Calculated properties

ScGe [No. 63]
functional: RPBE
remark: not checked against measurements
ρ₀λ product along a (constant mean free path approximation): 50.1 ×10⁻¹⁶ Ω m²
ρ₀λ product along b (constant mean free path approximation): 29.8 ×10⁻¹⁶ Ω m²
ρ₀λ product along c (constant mean free path approximation): 7.60 ×10⁻¹⁶ Ω m²
product of bulk resistivity and electron mean free path, averaged over current directions, with constant mean free path: 16.2 ×10⁻¹⁶ Ω m²

Pt5HgP [No. 123], r2SCAN structure
functional: GGA-PBEsol
ρ₀λ product along a (constant mean free path approximation): 15.0 ×10⁻¹⁶ Ω m²
ρ₀λ product along c (constant mean free path approximation): 15.3 ×10⁻¹⁶ Ω m²
ρ_0λ from the directionally averaged conductivity in the constant-mean-free-path approximation: 15.1 ×10⁻¹⁶ Ω m²